Computed values

DFT (r2SCAN) predicts that L11 PtAg [R-3m] has a cell volume per atom of 16.0 Å3/atom. r2SCAN+U gives BiFe$_2$AsO$_6$ [Cmc2$_1$] a cell volume per atom of 13.4 Å3/atom. DFT (r2SCAN) gives Cu$_5$ScO$_4$ [Pc] a cell volume per atom of 11.4 Å3/atom. r2SCAN+rVV10 gives YNi$_4$PSe$_4$ [P3] a cell volume per atom of 18.9 Å3/atom. DFT (r2SCAN) predicts that Ir$_4$Ge$_3$ [C2/m] has a cell volume per atom of 15.5 Å3/atom. r2SCAN+rVV10 gives BiSbSe3 [R3m] a cell volume per atom of 28.2 Å3/atom. r2SCAN+rVV10 predicts that In$_2$GeS [I$\bar{4}$2d] has a cell volume per atom of 27.4 Å3/atom. DFT (r2SCAN) predicts that Fe$_3$Co$_4$ [R$\bar{3}$] has a cell volume per atom of 11.3 Å3/atom.